First-principles data

We ran HSE06 on Zr_i in Si-I (charge 0, spin 1, about C3v symmetry, nucleus: Si with 4 Si at 2.33 to 2.35 Å, 4.54 Å from the atom with the most spin, mean of 6 alike) (remark: the ground state is unsure; not fully relaxed) and found that its integrated spin magnetization in the atom's Voronoi volume is 0.009 electrons, its integrated s spin density inside the atomic PAW sphere is 0.002 electrons and its d contribution to the site's PAW-sphere spin magnetisation is 0.001 electrons.